Computed values

1. gas-phase addition reaction of WOF4 with Si2H6 giving W(SiH3O)(SiH3)F4: r2SCAN-D4//ωB97X-D3(BJ) (remark: not checked against measurements) enthalpy change from reactants to products at 298 K 11.9 kJ/mol
2. Sc(OH)2Br + H2O → Sc(OH)3 + HBr (gas-phase protonolysis): CCSD(T)//ωB97X-D3(BJ) (remark: the same calculation in ωB97M-V missed its lab check on transition metals' reaction enthalpies; a structure keeps a stray imaginary mode) enthalpy change from reactants to products at 298 K 50.3 kJ/mol
3. gas-phase reaction of the precursor Rh(C2H4)2(acac) with the co-reactant HBr, giving RhH(C2H4)2(acac)Br by oxidative addition, acac: acetylacetonate: PW6B95-D3(BJ)//ωB97X-D3(BJ) (remark: the same calculation in ωB97M-V missed its lab check on transition metals' reaction enthalpies) enthalpy change from reactants to products at 298 K -10.7 kJ/mol
4. Zr(CH3O)2Cl2 + CH3OH → Zr(CH3O)3Cl + HCl (gas-phase protonolysis): r2SCAN-D4//ωB97X-D3(BJ) (remark: the same calculation in ωB97M-V missed its lab check on transition metals' reaction enthalpies) enthalpy change from reactants to products at 298 K 25.0 kJ/mol
5. Ni(OH)Cl + H2O → Ni(OH)2 + HCl (gas-phase protonolysis): PBE0-D3(BJ)//ωB97X-D3(BJ) (remark: the same calculation in ωB97M-V missed its lab check on transition metals' reaction enthalpies) enthalpy change from reactants to products at 298 K 75.9 kJ/mol
6. the gas-phase ligand exchange WHBr4 + AlH3 → WH2Br3 + AlH2Br: ωB97M-V//ωB97X-D3(BJ) (remark: not checked against measurements; strong spin-orbit coupling is left out) enthalpy change from reactants to products at 298 K -86.5 kJ/mol, ΔG of reaction at 100 °C and 1 bar -98.7 kJ/mol, ΔG of reaction at 200 °C and 1 bar -102.5 kJ/mol, ΔG of reaction at 300 °C and 1 bar -106.4 kJ/mol, ΔG of reaction at 400 °C and 1 bar -110.4 kJ/mol
7. GeCl2I2 + HI → GeClI3 + HCl (gas-phase protonolysis): ωB97M-V//ωB97X-D3(BJ) enthalpy change from reactants to products at 298 K -7.6 kJ/mol, ΔG of reaction at 100 °C and 1 bar -4.5 kJ/mol, ΔG of reaction at 200 °C and 1 bar -3.3 kJ/mol, ΔG of reaction at 300 °C and 1 bar -2.0 kJ/mol, ΔG of reaction at 400 °C and 1 bar -0.7 kJ/mol
8. the gas-phase ligand exchange WH2Cl3 + SiH4 → WH3Cl2 + SiH3Cl: PW6B95-D3(BJ)//ωB97X-D3(BJ) (remark: not checked against measurements; a structure keeps a stray imaginary mode; strong spin-orbit coupling is left out) enthalpy change from reactants to products at 298 K 22.9 kJ/mol